{"formula": "AlMe3 adsorbed on bare MgO(100)", "case": "coverage 0.71 per nm², intact", "xc": "r2SCAN+rVV10", "shortest bond length between an C atom of the adsorbate and an Mg atom of the surface [Å]": 2.53, "shortest bond length between an Al atom of the adsorbate and an O atom of the surface [Å]": 1.86, "maximum adsorption-induced Al–C bond length change [Å]": 0.054}